Simulation summary

At the r2SCAN+rVV10 level, a palladium dopant on a platinum site (Pd_Pt) (site 1 of 5) in VPt14Zn [P4/mmm, tetragonal] (1 in 28) shows a substitution energy of -0.30 eV. At the r2SCAN+D3(BJ)+SOC level, a chlorine dopant on a bromine site (Cl_Br) (next to 3 Na and 3 Sn) in a sheet of NaSnBr3 (1 in 12) shows a substitution energy of -0.24 eV. At the LDA level, a germanium dopant on a silicon site (Ge_Si) (7-fold site) in Pd2AuSi4 [R-3m, rhombohedral] (1 in 28) (remark: doubtful: it includes the strain energy of another functional's geometry) shows a substitution energy of 0.28 eV. At the optB88-vdW level, a hafnium dopant on a lutetium site (Hf_Lu) in La2YLuO6 [P21/c, monoclinic] (1 in 4) (remark: doubtful: it includes the strain energy of another functional's geometry) shows a substitution energy of 1.52 eV. According to PBEsol, Fe substituting for Rh in Hf2RuRh [Fm-3m] (1 in 8) has a substitution energy of 0.95 eV. At the vdW-DF-cx level, Au substituting for Ti in Ti2Ag [I4/mmm] (1 in 18) (remark: doubtful: it includes the strain energy of another functional's geometry) shows a substitution energy of -0.12 eV. According to r2SCAN, a zirconium dopant on a titanium site (Zr_Ti) (site 3 of 4) in TiVO3 [P1, triclinic] (1 in 8) (remark: not the ground state) has a substitution energy of -0.24 eV. At the r2SCAN+SOC level, a zirconium dopant on a hafnium site (Zr_Hf) (7-fold site) in Hf5AgSn3 [P63/mcm, hexagonal] (1 in 20) (remark: doubtful: it includes the strain energy of another functional's geometry) shows a substitution energy of -0.37 eV. According to PBEsol, Na substituting for Zr in ZrTe [P-6m2] (1 in 18) has a substitution energy of 1.58 eV. According to r2SCAN+rVV10, a cobalt dopant on a platinum site (Co_Pt) in Ba3PtAs4 [C2/m, monoclinic] (1 in 5) (remark: doubtful) has a substitution energy of 1.02 eV. According to HSE06, a tantalum dopant on a titanium site (Ta_Ti) (next to 1 Ti, 12 V and 3 Zr) in ZrTi3V8 [P3m1, trigonal] (1 in 9) has a substitution energy of -0.89 eV. According to HSE06, a tantalum dopant on a calcium site (Ta_Ca) in Ca2RhAl3 [R-3m, rhombohedral] (1 in 8) (remark: doubtful: it includes the strain energy of another functional's geometry) has a substitution energy of 1.12 eV. At the PBEsol level, a scandium dopant on a plutonium site (Sc_Pu) in PuRuB4 [Cmmm, orthorhombic] (1 in 4) (remark: not the ground state) shows a substitution energy of -0.23 eV. At the rev-vdW-DF2 level, a nickel dopant on a copper site (Ni_Cu) in Sr2Pt4CuAl3 [P-4m2, tetragonal] (1 in 4) (remark: doubtful: it includes the strain energy of another functional's geometry) shows a substitution energy of 0.26 eV. According to revTPSS, a niobium dopant on a zirconium site (Nb_Zr) in ZrWO4 [I41/amd, tetragonal] (1 in 4) (remark: doubtful: it includes the strain energy of another functional's geometry) has a substitution energy of 3.20 eV. At the optPBE-vdW level, a chromium dopant on a vanadium site (Cr_V) in VAgGa [P4/nmm, tetragonal] (1 in 8) shows a substitution energy of 0.22 eV. At the PET-OMat-S (machine-learned potential) level, a rubidium dopant on a barium site (Rb_Ba) (8-fold site) in Ba4IrO6 [R-3c, rhombohedral] (1 in 16) shows a substitution energy of 2.48 eV. At the MS-PBEl level, a silver dopant on a platinum site (Ag_Pt) (site 1 of 2) in Ti6Pt7Al16 [Fm-3m, cubic] (1 in 7) shows a substitution energy of 3.04 eV. According to MACE-MPA-0 (machine-learned potential), a chlorine dopant on a selenium site (Cl_Se) in Sc2Se [P63/mmc, hexagonal] (1 in 8) has a substitution energy of 0.22 eV. According to SevenNet-0 (machine-learned potential), As substituting for O in delafossite AgAlO2 [R-3m] (1 in 14) has a substitution energy of 4.93 eV. At the r2SCAN level, Mn substituting for Ti (next to 1 Al, 12 Fe and 3 Ti) in Ti3Fe8Al [P3m1] (1 in 9) (remark: doubtful) shows a substitution energy of 0.75 eV. At the AM05 level, a silicon dopant on an aluminum site (Si_Al) (next to 6 Ag and 4 Al) in YAg7Al5 [C2, monoclinic] (1 in 10) (remark: doubtful: it includes the strain energy of another functional's geometry) shows a substitution energy of 0.49 eV. At the MACE-MPA-0 (machine-learned potential) level, Nb substituting for Ti (next to 3 C) in Ti5Al2C2N [R-3m] (1 in 20) shows a substitution energy of 0.44 eV. At the PBEsol level, Si substituting for Al (site 2 of 5) in NbWAl10 [P312] (1 in 40) shows a substitution energy of 0.00 eV.